Simulation summary

According to HSE06, interstitial O in amorphous In-Ga-Zn-O with an In:Ga:Zn atomic ratio of 10:1:1 (site hosting a peroxo group at defect charge 0, one O having In neighbors at 2.23 and 2.25 Å, its partner Zn at 1.97 Å and In at 2.26 and 2.41 Å) (remark: a learned potential made the glass; not checked against measurements, and a related check on crystals missed; a single hole may be bound too weakly; one site in one model) has a U_eff of -0.47 eV.